DFT results

| Crystal | Functional | Minimum adatom–Ir distance at the TS of the lowest-barrier hop [Å] | Δz from the clean surface's topmost atom, at the saddle point of the hop with the lowest activation energy [Å] | Bader charge at the saddle point of the lowest-barrier hop [e] | Magnitude of the adatom's Hirshfeld magnetic moment (spin only) at the easiest hop's transition state [μ_B] |
|---|---|---|---|---|---|
| lone Pd ad-atom on Ir(100) | r²SCAN+rVV10 | 2.49 | 2.05 | 0.06 | 0.00 |